MgIr$_2$ intermetallic (space group P6$_3$/mmc, hexagonal), (11$\bar{2}$2)-oriented surface by r²SCAN -> surface energy σ 2.04 J m⁻²
Sr4Pd5Zn3 (space group P-6m2), (0001) surface by r²SCAN -> surface energy σ 0.81 J m⁻²
Bi$_4$O$_7$ (bismuth oxide) (space group P$\bar{1}$, triclinic), (110)-oriented surface by r²SCAN+rVV10 -> surface energy σ 0.64 J m⁻²
LiGdO$_2$ (lithium gadolinium oxide) (space group Pnma, orthorhombic), (001)-oriented surface by r²SCAN -> surface energy σ 1.09 J m⁻²
SrRh$_2$Ge$_2$ (strontium rhodium germanide) (space group I4/mmm, tetragonal), (116)-oriented surface by r²SCAN -> surface energy σ 1.19 J m⁻²
Pr$_2$Th$_3$ intermetallic (space group R$\bar{3}$m, rhombohedral), (0001)-oriented surface by r²SCAN+rVV10 -> surface energy σ 0.88 J m⁻²
SrRh$_2$Ga$_3$ intermetallic (space group Cmcm, orthorhombic), (130)-oriented surface by r²SCAN -> surface energy σ 1.19 J m⁻²
Ta2Pd3Se8 (space group Pbam), (010) surface by r²SCAN -> surface energy σ 0.21 J m⁻²
ScNi$_2$Ge (scandium nickel germanide) (space group Fm$\bar{3}$m, cubic), (110)-oriented surface, ISPIN = 1 by r²SCAN -> surface energy σ 1.29 J m⁻²
Cu$_6$Zn$_2$Ge (copper zinc germanide) (space group Cmcm, orthorhombic), (110)-oriented surface by r²SCAN -> surface energy σ 1.26 J m⁻²
SrPt$_2$As$_2$ (strontium platinum arsenide) (space group P2$_1$/c, monoclinic), (10$\bar{2}$)-oriented surface by r²SCAN+rVV10 -> surface energy σ 0.91 J m⁻²
Tl$_2$PbZrS$_4$ (thallium lead zirconium sulfide) (space group C2/c, monoclinic), (40$\bar{1}$)-oriented surface by r²SCAN -> surface energy σ 0.27 J m⁻²
La$_3$ZnSi$_3$ (lanthanum zinc silicide) (space group Cmcm, orthorhombic), (130)-oriented surface by r²SCAN -> surface energy σ 0.93 J m⁻²
Mo$_3$Al$_2$Si$_4$ (molybdenum aluminum silicide) (space group C2, monoclinic), (13$\bar{1}$)-oriented surface by r²SCAN -> surface energy σ 2.15 J m⁻²
RhPdB (rhodium palladium boride) (space group Fdd2, orthorhombic), (331)-oriented surface by r²SCAN -> surface energy σ 1.98 J m⁻²
Ag$_2$GaAlS$_4$ (silver gallium aluminum sulfide) (space group I$\bar{4}$, tetragonal), (101)-oriented surface by r²SCAN+rVV10 -> surface energy σ 0.61 J m⁻²
AlGeTe$_3$ (space group P$\bar{3}$1m, trigonal), (0001)-oriented surface by r²SCAN+rVV10 -> surface energy σ 0.13 J m⁻²
Rb$_6$Si$_{10}$O$_{23}$ (space group Amm2, orthorhombic), (131)-oriented surface by r²SCAN (remark: perhaps lowered by a distortion) -> surface energy σ 1.06 J m⁻²
HgWO$_4$ (mercury tungsten oxide) (space group C2/c, monoclinic), (010)-oriented surface by r²SCAN -> surface energy σ 0.44 J m⁻²
Cr3Si-type Nb$_3$Sb, (321)-oriented surface by r²SCAN -> surface energy σ 2.13 J m⁻²
Tl$_4$As$_2$S$_5$ (space group Cm, monoclinic), (201)-oriented surface by r²SCAN+rVV10 (remark: perhaps lowered by a distortion) -> surface energy σ 0.30 J m⁻²
Mn$_3$Ni$_5$ intermetallic (space group Cmmm, orthorhombic), (110)-oriented surface by r²SCAN -> surface energy σ 2.29 J m⁻²
perovskite BiRhO$_3$, (001)-oriented surface by r²SCAN+rVV10 -> surface energy σ 1.35 J m⁻²
AgMgGaTe$_3$ (silver magnesium gallium telluride) (space group Cc, monoclinic), (111)-oriented surface by r²SCAN -> surface energy σ 0.36 J m⁻²